DFT results

r²SCAN+D3(BJ)-ATM predicts that CsNaLiF3 in I4mm has a highest Γ-point phonon frequency of the simulation cell of 492.0 cm^-1. r²SCAN gives La2Ga2O2Se3S in Pmc21 a highest Γ-point phonon frequency of the simulation cell of 676.3 cm^-1 and a ΔH_mix relative to LaGaOS2 (Pbcm) and LaGaOSe2 (Pbcm) of 6.281 meV per atom. r²SCAN+D3(BJ) predicts that TaNbAgCl12 in P1 has a highest Γ-point phonon frequency of the simulation cell of 409.9 cm^-1 and a ΔH_mix relative to Ta2AgCl12 (P-1) and Nb2AgCl12 (P-1) of -0.051 meV per atom. PBEsol gives Hf2ZrSiO8 in I-4 a highest Γ-point phonon frequency of the simulation cell of 830.8 cm^-1 and a ΔH_mix relative to Zr3SiO8 (I-42m) and Hf3SiO8 (I-42m) of -0.433 meV per atom. PBEsol gives Si3GeC4 in P-43m a highest Γ-point phonon frequency of the simulation cell of 801.8 cm^-1 and a ΔH_mix relative to SiC (F-43m) and GeC (F-43m) of 5.145 meV per atom. PBEsol predicts that BiTaO4 in C2/c has a highest Γ-point phonon frequency of the simulation cell of 748.3 cm^-1. r²SCAN+D3(BJ) predicts that CsLi3Cl4 in Cmmm has a highest Γ-point phonon frequency of the simulation cell of 318.5 cm^-1. r²SCAN+D3(BJ)-ATM gives cubic perovskite BaZrO3 a highest Γ-point phonon frequency of the simulation cell of 807.8 cm^-1.